First-principles data

Compound  Space group  Theory  Remark  Energy per atom referenced to the P4/nmm structure [meV per atom]
GeTaV  P-62m  HSE12s  doubtful: it includes the strain energy of another functional's geometry  -106.1
FLaS  R-3m  AM05  -  116.1